Q: What does r2SCAN give for Ca2CuGe4Ru3 (space group P-4m2)?
A: The ρ_calc is 6.85 g/cm³, the signed distance to the hull of all other phases (positive above) is 40 meV per atom, the atomization energy per atom is 4.73 eV/atom and the Fermi-level density of states is 0.56 per eV per atom.

Q: What does r2SCAN+rVV10 give for GeNi8 (space group I4/mmm)?
A: The ρ_calc is 9.39 g/cm³, the signed distance to the hull of all other phases (positive above) is 35 meV per atom, the atomization energy per atom is 4.90 eV/atom and the Fermi-level density of states is 0.90 per eV per atom.

Q: What does r2SCAN give for CaO6Ru2 (space group P-31m)?
A: The ρ_calc is 4.93 g/cm³, the signed distance to the hull of all other phases (positive above) is -43 meV per atom and the atomization energy per atom is 5.18 eV/atom.

Task: estimate the r2SCAN result for Fe5Ga3Ge2 (space group C2/m).
Answer: ρ_calc 8.07 g/cm³, signed distance to the hull of all other phases (positive above) 197 meV per atom, atomization energy per atom 3.86 eV/atom and Fermi-level density of states 0.55 per eV per atom

Task: estimate the r2SCAN+rVV10 result for Sc2TiIr5B2 (space group P4/mbm).
Answer: ρ_calc 13.78 g/cm³, signed distance to the hull of all other phases (positive above) -27 meV per atom, atomization energy per atom 7.36 eV/atom and Fermi-level density of states 0.23 per eV per atom

When NbTe2 (C2/m) is measured, the density is 7.6 g/cm³.
Task: estimate the vdW-DF3-opt2 result for niobium ditelluride (space group P6_3mc).
Answer: ρ_calc 7.37 g/cm³, signed distance to the hull of all other phases (positive above) 21 meV per atom and Fermi-level density of states 0.95 per eV per atom

Q: What does r2SCAN+rVV10 give for aluminum monotelluride (space group P6_3/mmc)?
A: The ρ_calc is 4.09 g/cm³, the signed distance to the hull of all other phases (positive above) is 2 meV per atom and the atomization energy per atom is 3.56 eV/atom.

Experimentally, AgP2 (P21/c) has a density of 5.01 g/cm³.
Task: estimate the r2SCAN result for silver diphosphide (space group P2_1/c).
Answer: ρ_calc 4.96 g/cm³, signed distance to the hull of all other phases (positive above) 0 meV per atom and atomization energy per atom 3.26 eV/atom

Task: estimate the r2SCAN result for Au2CaIn (space group P6_3/mmc).
Answer: ρ_calc 10.26 g/cm³, signed distance to the hull of all other phases (positive above) 1 meV per atom, atomization energy per atom 3.51 eV/atom and Fermi-level density of states 0.37 per eV per atom

Q: What does r2SCAN+U give for BeRh2O4 (space group Pnma)?
A: The ρ_calc is 6.84 g/cm³ and the signed distance to the hull of all other phases (positive above) is -18 meV per atom.

Task: estimate the r2SCAN result for As2HgSn (space group I-42d).
Answer: ρ_calc 6.83 g/cm³, signed distance to the hull of all other phases (positive above) -9 meV per atom, atomization energy per atom 2.40 eV/atom and Fermi-level density of states 0.01 per eV per atom

Measurements on AgInS4Sn (spinel, Fd-3m) find a density of 4.923 g/cm³ (X-ray density).
Task: estimate the r2SCAN result for AgInS4Sn (space group P4_122).
Answer: ρ_calc 4.92 g/cm³, signed distance to the hull of all other phases (positive above) -24 meV per atom and atomization energy per atom 3.47 eV/atom